Simulation summary

Crystal, Symmetry, Case, Method, Remark, Lowest stable defect charge state [e]
3R-MoS2, -, Cr interstitial, r²SCAN+rVV10 with HSE06 band edges, a lower state may be missing; a further charge may be stable, 0.00
2H-WS2, P63/mmc, interstitial Fe, r²SCAN+rVV10 with HSE06 band edges, a lower state may be missing; a charge may not be stable, -2
β-Ga2O3, "C2/m, No. 12", Co interstitial, r²SCAN with HSE06 band edges, a lower state may be missing; a further charge may be stable, 0.00
zinc-blende SiC, -, substitutional Ag impurity at the Si site, HSE06, a charge may not be stable, -2
2H-MoTe2, -, substitutional Y impurity at the Mo site, HSE06, a charge may not be stable; not checked against measurements, -3
MgAl2O4 spinel, -, substitutional Mo impurity at the Mg site, HSE06, a charge may not be stable, -2
baddeleyite (ZrO2), -, Pd interstitial, HSE06, a lower state may be missing; a further charge may be stable; this method missed its lab check, 0.00
α-AlF3, "R-3c, No. 167", C interstitial, r²SCAN with HSE06 band edges, a lower state may be missing; a further charge may be stable, -2